DFT results

When an O vacancy with added 2 H near the interface of HfO2/SiO2 on Si0.75Ge0.25(001) strained to Si (2.8 Å into the amorphous SiO2 from interface 1, the upper (001) face of Si0.75Ge0.25 against SiO2) is calculated with HISS (remark: one site in one model; not checked against measurements), the energy required to remove 2 H as free atoms, with the charge staying at 0 is 7.08 eV, the binding energy w.r.t. 2 gas-phase H atoms (positive when bound), Fermi level at the valence band edge of Si0.75Ge0.25 is 7.08 eV, the E_bind (positive = bound) referenced to 2 H atoms in vacuum, EF = (E_VBM + E_CBM)/2 of Si0.75Ge0.25 is 7.08 eV and the binding energy relative to 2 atomic H (positive if bound), EF = E_VBM + Eg of Si0.75Ge0.25 is 7.08 eV.
We ran r2SCAN-D4//ωB97X-D3(BJ) on gaseous MnCp(CO)2(OH2) (name: aquadicarbonyl(cyclopentadienyl)manganese) (remark: not checked against measurements; the double hybrid and the other functionals disagree) and found that its adiabatic ionization potential is 6.54 eV and its EA_ad (anion is a loosely bound fragment complex) is 1.36 eV.
When V_O–S complex near the a-HfO2/a-SiO2 interface (distance from interface 1 into the amorphous HfO2: 1.2 Å) is calculated with HISS (remark: one site in one model; a nearby site is lower; a lower state of another sort isn't counted; a lower structure may be missing; the passivant doesn't stay bonded at the defect; includes a wider rearrangement of the stack; an unsure charge correction; not checked against measurements), the dissociation energy for release of a free S atom, EF = E_VBM of a-HfO2 is 12.31 eV.
We ran rev-vdW-DF2 on the band of the Ge-O stretch of OH bonded to Ge (3 modes per cell) at the reacting site before the step O-H* + Hf(NEtMe)4 → O-Hf(NEtMe)3* + HNEtMe on Ge(100)-2×1 saturated with one OH and one H per dimer (OH groups aligned on one side of the row) (A_cell = 1.3 nm²) (remark: not checked against measurements) and found that its per-cell infrared absorption intensity for light polarized normal to the surface is 68 km/mol.